Simulation summary

With ωB97X-D3(BJ), we obtain for gaseous HfMe(OMe)⁺ (doublet, cation of: methoxo(methyl)hafnium) a Hf–C distance (center to ligand) of 2.141 Å, a hafnium–oxygen distance of 1.825 Å and an angle C-Hf-O of 104 °. Calculations on gaseous HfEtCl3 with PBE0-D3(BJ) yield a d_Hf-C (central atom-ligand bond) of 2.162 Å, a d_Hf-Cl (central atom-ligand bond) of 2.315 Å, a partial charge on the central Hf from IAO population analysis of 1.29 e and a net atomic charge of the central hafnium atom by Bader partitioning of 2.36 e. With ωB97X-D3(BJ), we obtain for the reactant complex of the gas-phase reaction HfCp2Cl2 + SiH3NHSiH3 → Hf(N(SiH3)2)CpCl2 + CpH (singlet; second reactant: a molecular model of an imide bridge; surface modeled: silicon nitride) a r_Hf–C (bond cleaved in the reaction) of 2.48 Å, a bond order (Mayer) of the Hf–C bond broken on going from reactants to products of 1.88, a r_H–N (bond cleaved in the reaction) of 1.01 Å, a bond order (Mayer) of the H–N bond broken on going from reactants to products of 0.89, a r_Hf–N (bond formed during the reaction) of 4.24 Å and a MBO of the Hf–N bond that forms in the reaction of 0.02. With ωB97X-D3(BJ), we obtain for the reactant complex of the gas-phase reaction HfCpCl3 + C6H5OH → Hf(OC6H5)Cl3 + CpH (singlet; second reactant: a molecular model of a phenolic hydroxyl; surface modeled: an oxidised carbon mask, or a resist) a r_Hf–C (bond cleaved in the reaction) of 2.47 Å, a bond order (Mayer) of the Hf–C bond broken on going from reactants to products of 1.89, a r_H–O (bond cleaved in the reaction) of 0.97 Å, a bond order (Mayer) of the H–O bond broken on going from reactants to products of 0.90, a r_Hf–O (bond formed during the reaction) of 2.40 Å and a MBO of the Hf–O bond that forms in the reaction of 0.29.